Calculated properties

| compound | symmetry | case | theory | remark | result | measured |
|---|---|---|---|---|---|---|
| (11-20) trigonal Ga2AlAs2Sb surface | P3m1, trigonal | 10.3 Å thick layer | LDA | doubtful: it includes the strain energy of another functional's geometry | specific surface energy 0.72 J m⁻² | - |
| Hf2TiCN2 | P3m1 | Cl substituting for C, 1 in 4 | r2SCAN+rVV10 | doubtful: it includes the strain energy of another functional's geometry | substitution energy 2.23 eV | - |
| trigonal BaSr2Zr3O9 | P-3m1, trigonal | - | MACE-MPA-0 (machine-learned potential) | - | cell volume per atom 15.0 Å3/atom | - |
| Ni3Ga4 | C2/m | - | PET-OMat-S (machine-learned potential) | - | B0 100 GPa | - |
| (11-20) hexagonal diamond silicon surface | P63/mmc, hexagonal | 9.5 Å thick hydrogen-passivated film | PW91 | - | ionization potential 4.89 eV | - |
| rhombohedral B6P (boron subphosphide) | R-3m, rhombohedral | neutral B antisite on the P site, 28 atoms/cell | PBE | doubtful: the moment doesn't fit the electron count, so bands are partly filled on this k-mesh | net spin magnetisation per cell 1.094 Bohr magnetons; largest on-site spin moment 0.227 Bohr magnetons | - |
| trigonal HfPtSSe3 | P3m1, trigonal | - | PBE+D3(BJ) | - | density of electronic states g(E) within roughly 0.4 eV on either side of the Fermi level 0.153 states/eV per atom | - |
| sinoite (disilicon dinitride oxide) | - | (010) facet, 8.3 Å thick layer | LDA | - | CBM depth below vacuum 3.99 eV | - |
| trigonal HfZrTiN3 | P3m1, trigonal | neutral Ti antisite on the Hf site, relative to the pure elements, supercell of 24 atoms | LDA | doubtful: it includes the strain energy of another functional's geometry | formation energy E_f 0.52 eV | - |
| α-MnTe | P63/mmc | - | HSE06 | not the ground state | largest on-site spin moment 4.436 Bohr magnetons | ordered moment = 5 μB (NiAs type, for Mn) |
| monoclinic HfO2 | P21/c | (010) surface, 10.4 Å film | PBE | - | CBM depth below vacuum 1.89 eV | HfO2 (phase not stated): electron affinity = 2.7 eV |
| orthorhombic TiIrSi2 | Pmc21, orthorhombic | - | r2SCAN+rVV10 | doubtful: it includes the strain energy of another functional's geometry | enthalpy of formation -0.56 eV/atom | - |
| HfZrS4 | Pc | - | PBEsol | - | cell volume per atom 19.3 Å3/atom | - |
| tetragonal Li3SbO4 (lithium orthoantimonate) | I4/mmm, tetragonal | (100) facet, 6.2 Å thick layer | PBEsol | - | mean NN distance 1.983 Å; distance between the top and bottom atomic planes of the slab 4.669 Å; shortest nearest-neighbor distance 1.879 Å | - |
| ScAg2 | - | (001) film, about 14 Å thick, with Au for the outermost Ag | PBEsol | - | density of electronic states g(E) within roughly 0.2 eV on either side of the Fermi level 0.710 states/eV per atom | - |
| (11-20) rhombohedral Al2CS surface | R3m, rhombohedral | 6.9 Å thick layer | r²SCAN | - | CBM depth below vacuum 3.56 eV | - |
| tetragonal Ba2SrPbO | P4/mmm, tetragonal | - | r²SCAN | doubtful: the cell and its end members may not have kept one structure | energy of mixing ΔE_mix (reference states: Ba3PbO and Sr3PbO, both in space group Pm-3m) 23.65 meV atom⁻¹ | - |
| (10-10) wurtzite boron nitride surface | - | 4.4 Å thick layer | PBEsol | - | specific surface energy 0.26 J m⁻² | - |
| orthorhombic Nb2V2CN3 | Imm2, orthorhombic | - | MACE-MPA-0 (machine-learned potential) | - | enthalpy of formation -0.73 eV/atom | - |
| Al2AsSb | P3m1 | neutral As interstitial, 36-atom cell | PBEsol | - | theoretical largest spacing between adjacent energy levels near the Fermi level 0.282 eV; theoretical E_LUMO − E_HOMO 0.000 eV | - |
| WSiC2 | P63mc | - | PET-OMat-S (machine-learned potential) | without LO-TO splitting | highest phonon wavenumber at q = 0 (without LO–TO splitting) 802 cm-1 | - |
| (10-10) rhombohedral ordered Hf0.5Zr0.5C surface | R-3m, rhombohedral | 3.8 Å thick layer | PBEsol | - | ionization potential 3.64 eV | - |
| WZrS3Se | - | ultrathin sheet | PBE | doubtful | WF 5.73 eV | - |
| Hg2ZnTe3 | Imm2 | (010) surface, 13.7 Å film | PBE | - | ionization potential 5.00 eV | - |
| (100) tetragonal WGeSi surface | I4mm, tetragonal | 8.1 Å thick layer | optB86b-vdW | - | density of electronic states g(E) within roughly 0.2 eV on either side of the Fermi level 0.553 states/eV per atom | - |
| TiSi | Cmmm | (010) surface, 10.5 Å film | PW91 | doubtful: it includes the strain energy of another functional's geometry | specific surface energy 1.12 J m⁻² | - |
| monoclinic HfGe2SiO8 | P2, monoclinic | - | PBE | - | cell length a 4.549 Å; cell parameter along the b axis 5.320 Å; lattice parameter c 4.864 Å | - |
| hexagonal Ni2Ge (dinickel germanide) | P63/mmc, hexagonal | - | PET-OMAD-S (machine-learned potential) | - | cell volume per atom 11.4 Å3/atom | - |
| (11-20) rhombohedral ordered Hg0.5Zn0.5Te surface | R3m, rhombohedral | 6.7 Å thick layer | HSEsol | - | theoretical energy band gap 1.78 eV | - |
| triclinic Zn10S6Te3Se | P1, triclinic | - | PBEsol | - | CBM effective mass 0.13 m0 | - |
| Si7C | C2/m | neutral Si vacancy (site 1 of 7), 32-atom cell, Si-rich | optB88-vdW | doubtful: it includes the strain energy of another functional's geometry | formation energy E_f 1.79 eV | - |
| CsLaCdN2 | Cmc21 | (100) surface, 3.7 Å film | PBEsol | - | specific surface energy 0.45 J m⁻² | - |